Calculations on Nb(CH3)3Cl2 adsorbed on Si-terminated NbSi2(10-12) precovered with 7.8 Cl per nm² (in-plane cell area 1.53 nm²) with optB88-vdW//rev-vdW-DF2 (remark: the same calculation in rev-vdW-DF2 missed its lab check on clean surfaces; the surface itself rearranges; an adsorbed state may be short-lived; the layer has a lower arrangement that the search missed; it binds differently on the clean surface) yield a coverage-induced change in adsorption energy from the clean surface (positive if weaker) of 0.91 eV. With RPBE//rev-vdW-DF2, we obtain for adsorbed MoCl4 on Mo(321) with preadsorbed Si at 5.4 atoms/nm² (in-plane cell area 1.11 nm²) (remark: the same calculation in rev-vdW-DF2 missed its lab check on clean surfaces; it may split as it lands; an adsorbed state may be short-lived) a coverage-induced change in adsorption energy from the clean surface (positive if weaker) of 1.98 eV.